* H loss from adsorbed (CH3)3CNH2 to give CH3C(CH2)(CH3)NH2* and H* on Ir(111) after preadsorption of 1.9 C5H5 per nm², cell cross-section 1.61 nm^2: harmonic transition-state theory on r2SCAN+rVV10//rev-vdW-DF2 (remark: the same calculation in rev-vdW-DF2 missed its lab check on clean surfaces' barriers; the layer has a lower arrangement that the search missed; any barrier to entering the layer is left out; may be too fast, as any rise to the separated fragments isn't counted) log10 of the reaction probability per collision from the gas (300 °C, if the layer doesn't block it) 0.0